* (112) tetragonal AgIn2SbTe2 surface (I-4m2), terminated by InTe over AgSb, from the bulk band edges: r2SCAN+rVV10 E_vac − E_VBM 4.88 eV
* (001) orthorhombic DyAgSe2 surface (P212121), terminated by Se over DyAg, Se and Se, from the bulk band edges: HSE06 (remark: 4f levels left out) E_vac − E_VBM 6.35 eV
* (01-1) triclinic C18H16CdN14O2 surface (P-1), terminated by H2N over HN, from the bulk band edges: r2SCAN+rVV10 E_vac − E_VBM 6.37 eV
* PbBi4Te7 (P-3m1), (0001) surface, ending in Te over Bi, Te and Bi, from the bulk band edges: r2SCAN+rVV10 E_vac − E_VBM 5.19 eV
* (010) orthorhombic ordered Hg0.25Zn0.75S surface (Pmn21), terminated by Zn2S2 over S, from the bulk band edges: HSE06 E_vac − E_VBM 6.62 eV
* (111) triclinic Ba2BiIrO6 surface (P-1), terminated by half a plane of Bi over Ba, from the bulk band edges: r2SCAN E_vac − E_VBM 3.05 eV
* (100) monoclinic Ca2NbMoO6 surface (C2/m), terminated by 2 O over NbMo, from the bulk band edges: r2SCAN+U E_vac − E_VBM 4.53 eV
* (110) topaz-type Al2GeO4F2 surface, terminated by half a plane of O over Al, O, O, GeF2, AlO, AlO, GeF2, O, O, Al and 2 O, from the bulk band edges: HSE06 E_vac − E_VBM 9.21 eV